1. near-interface Si_Hf in an a-HfO<sub>2</sub>/a-InGaZn<sub>4</sub>O<sub>7</sub> stack, site in the amorphous HfO<sub>2</sub> film, 2.5 Å off interface 1, CN = 7 (O): HISS (remark: one site in one model; a metastable level in HSE06; includes a wider rearrangement of the stack; not converged with the cell's size; the same calculation in HSE06 missed its lab check) E<sub>t</sub> − E<sub>v</sub> (+1/0), a-InGaZn<sub>4</sub>O<sub>7</sub> 1.84 eV
2. interstitial C near the a-Al<sub>2</sub>O<sub>3</sub>/a-InGaZn<sub>4</sub>O<sub>7</sub> interface, 1.8 Å inward from interface 1 in amorphous InGaZn<sub>4</sub>O<sub>7</sub>, bonded to 3 O at q = +4 and to 1 O + 2 Zn at q = 0: DFT (r2SCAN) (remark: one site in one model; one charge is only metastable; the glass itself may hold the carrier; not converged with the cell's size; its depth differs with its charge; the same calculation in HSE06 missed its lab check) E<sub>t</sub> − E<sub>v</sub> (+4/+3), a-InGaZn<sub>4</sub>O<sub>7</sub> 2.23 eV, E<sub>t</sub> − E<sub>v</sub> (+4/+2), a-InGaZn<sub>4</sub>O<sub>7</sub> 1.44 eV